Simulation summary

* w-AlN, Ca–Y defect pair (CaAl–YAl), charge +1, spin 1, about Cs symmetry, nucleus: N with 4 Al at 1.86 to 1.90 Å, 2.79 Å from the atom with the most spin, mean of 2 alike: r2SCAN on HSE06 geometries (remark: in a test radical the isotropic part was over 25% off the all-electron value) isotropic ¹⁴N hyperfine coupling a 2.42 MHz, axial ¹⁴N hyperfine coupling b (A∥ = a + 2b) 1.81 MHz